Simulation summary

[LAK on r²SCAN geometries] InGaZnO4 (amorphous, low density, 5.24 g/cm³), O atom (bonded to 2 In and 1 Ga; to 2 In and 2 Ga without the defect; 3.84 Å from the defect) at interstitial H (charge -1; as H on metal; nearest metals Zn at 1.6 Å, Zn at 1.7 Å, Ga at 3.0 Å, In at 3.1 Å and Zn at 3.1 Å) (remark: such values missed their lab check; a learned potential made the glass; usually not the lowest form at this charge; includes a lasting rearrangement of the glass): ¹⁷O C_Q = -2.54 MHz
[r2SCAN meta-GGA] amorphous indium zinc oxide with an atomic In:Zn ratio of 1:3, O atom (bonded to 4 Zn; 2.84 Å from the defect) at an O vacancy holding two H (charge 0; as two H on metals; the missing O was bonded to 1 In and 3 Zn; nearest metals Zn at 1.9 Å, Zn at 2.1 Å, Zn at 2.2 Å, In at 2.3 Å and Zn at 3.0 Å) (remark: such values missed their lab check; a learned potential made the glass): ¹⁷O C_Q = 2.26 MHz, quadrupolar asymmetry = 0.41
[LAK on r²SCAN geometries] amorphous oxide with a metal composition of In:Ga:Zn = 2:1:1, O atom (neighbours Ga at 1.86 Å (which has 4 O), Ga at 1.92 Å (4 O), In at 2.12 Å (6 O), In at 2.62 Å (6 O); 2.42 Å from the defect) at interstitial H (charge -1; as H on metal; nearest metals Ga at 1.9 Å, In at 2.0 Å, Zn at 2.5 Å, In at 3.0 Å and In at 3.1 Å) (remark: such values missed their lab check; a learned potential made the glass; usually not the lowest form at this charge; the sign means little, as η is near 1): ¹⁷O C_Q = -2.25 MHz, quadrupolar asymmetry = 0.79
[r²SCAN with semicore states] amorphous In-Ga-Zn oxide (In:Ga:Zn = 2:2:1), O atom (bonded to 1 In and 2 Ga at 1.83 to 2.12 Å), defect-free, quenched sample 7 (remark: such values missed their lab check; a learned potential made the glass): ¹⁷O C_Q = 4.56 MHz
[r2SCAN meta-GGA] amorphous oxide with a metal composition of In:Ga:Zn = 3:1:2, O atom (bonded to 2 In, 1 Ga and 1 Zn at 1.87 to 2.34 Å), defect-free quenched configuration #6 (remark: such values missed their lab check; a learned potential made the glass; the sign means little, as η is near 1): ¹⁷O C_Q = 2.30 MHz, quadrupolar asymmetry = 0.92
[r2SCAN meta-GGA] amorphous oxide with a metal composition of In:Ga:Zn = 10:1:1, O atom (bonded to 3 In and 1 Ga; 3.53 Å from the defect) at interstitial H (charge -1; as H on metal; nearest metals In at 1.8 Å, In at 2.1 Å, In at 2.8 Å, In at 2.8 Å and In at 2.8 Å) (remark: such values missed their lab check; a learned potential made the glass; usually not the lowest form at this charge): ¹⁷O C_Q = 2.26 MHz, quadrupolar asymmetry = 0.11
[r²SCAN with semicore states] amorphous oxide with a metal composition of In:Ga:Zn = 3:1:1, O atom (bonded to 3 In and 1 Zn at 1.95 to 2.47 Å), defect-free quenched configuration #1 (remark: such values missed their lab check; a learned potential made the glass): ¹⁷O C_Q = 2.27 MHz
[LAK on r²SCAN geometries] amorphous In-Ga oxide (In:Ga = 1:2), O atom (bonded to 1 In and 2 Ga; 2.75 Å from the defect) at an O vacancy holding one H (charge +1; as H on metal; the missing O was bonded to 2 In and 1 Ga; nearest metals Ga at 1.9 Å, In at 2.2 Å, In at 2.4 Å, Ga at 3.0 Å and Ga at 3.4 Å) (remark: such values missed their lab check; a learned potential made the glass): ¹⁷O C_Q = 5.99 MHz
[r2SCAN meta-GGA] amorphous oxide with a metal composition of In:Ga:Zn = 5:1:3, O atom (bonded to 3 In and 1 Zn; 2.98 Å from the defect) at an O vacancy holding one H (charge +1; as H on metal; the missing O was bonded to 2 In, 1 Ga and 1 Zn; nearest metals In at 2.0 Å, In at 2.2 Å, Zn at 2.5 Å, Ga at 2.8 Å and Zn at 3.6 Å) (remark: such values missed their lab check; a learned potential made the glass; the structure isn't a minimum in HSE06; the sign means little, as η is near 1): ¹⁷O C_Q = -1.40 MHz, quadrupolar asymmetry = 0.98
[r2SCAN meta-GGA] amorphous form of In2O3, O atom (neighbours In at 2.07 Å (which has 4 O), In at 2.13 Å (5 O), In at 2.16 Å (5 O); 2.73 Å from the defect) at an O vacancy holding two H (charge 0; as two H on metals; the missing O was bonded to 4 In; nearest metals In at 2.0 Å, In at 2.1 Å, In at 2.9 Å, In at 3.2 Å and In at 3.6 Å) (remark: such values missed their lab check; a learned potential made the glass; the structure isn't a minimum in HSE06): ¹⁷O C_Q = 5.52 MHz, quadrupolar asymmetry = 0.39
[HSE06 on r²SCAN geometries] amorphous In-Zn oxide (In:Zn = 1:1), O atom (bonded to 3 In; to 3 In and 1 Zn without the defect; 2.12 Å from the defect) at an O vacancy (charge +2; the missing O was bonded to 4 In; nearest metals In at 1.8 Å, In at 2.3 Å, In at 2.7 Å, In at 2.7 Å and In at 3.4 Å) (remark: such values missed their lab check; a learned potential made the glass; the structure isn't a minimum in HSE06; includes a lasting rearrangement of the glass): ¹⁷O C_Q = -2.08 MHz
[r2SCAN meta-GGA] amorphous indium gallium oxide with an atomic In:Ga ratio of 2:1, O atom (bonded to 4 In; 3.17 Å from the defect) at an O vacancy (charge +2; the missing O was bonded to 3 In and 1 Ga; nearest metals In at 2.1 Å, Ga at 2.1 Å, In at 2.4 Å, In at 2.7 Å and Ga at 3.1 Å) (remark: such values missed their lab check; a learned potential made the glass): ¹⁷O C_Q = 2.04 MHz, quadrupolar asymmetry = 0.62
[r2SCAN meta-GGA] amorphous oxide with a metal composition of In:Ga:Zn = 1:3:6, O atom (bonded to 1 Ga and 3 Zn; 2.95 Å from the defect) at interstitial H (charge -1; as a hydroxyl; nearest metals Zn at 2.4 Å, Zn at 2.4 Å, Zn at 2.6 Å, Ga at 2.7 Å and Ga at 2.8 Å) (remark: such values missed their lab check; a learned potential made the glass; metals trap two of the electrons, and in HSE06 such forms are almost never as stable as charge +1; includes a lasting rearrangement of the glass): ¹⁷O C_Q = 2.58 MHz, quadrupolar asymmetry = 0.19
[r2SCAN meta-GGA] amorphous oxide with a metal composition of In:Ga:Zn = 4:2:3, O atom (bonded to 1 Ga and 2 Zn; 3.87 Å from the defect) at interstitial H (charge -1; as H on metal; nearest metals Ga at 1.8 Å, In at 1.8 Å, Zn at 2.5 Å, In at 2.8 Å and Ga at 2.8 Å) (remark: such values missed their lab check; a learned potential made the glass; usually not the lowest form at this charge): ¹⁷O C_Q = 4.82 MHz, quadrupolar asymmetry = 0.80
[r2SCAN meta-GGA] amorphous In-Ga oxide (In:Ga = 1:1), O atom (bonded to 1 In and 2 Ga at 1.83 to 2.07 Å), defect-free, quenched sample 2 (remark: such values missed their lab check; a learned potential made the glass): ¹⁷O C_Q = 5.72 MHz, quadrupolar asymmetry = 0.18
[HSE06 on r²SCAN geometries] amorphous oxide with a metal composition of In:Ga:Zn = 1:2:1, O atom (bonded to 1 In, 1 Ga and 1 Zn; 3.54 Å from the defect) at an O vacancy holding one H (charge -1; as H on metal; the missing O was bonded to 2 In and 1 Ga; nearest metals Ga at 1.6 Å, In at 1.9 Å, In at 2.3 Å, In at 3.2 Å and Zn at 3.3 Å) (remark: such values missed their lab check; a learned potential made the glass; metals trap two of the electrons, and in HSE06 such forms are almost never as stable as charge +1): ¹⁷O C_Q = 5.06 MHz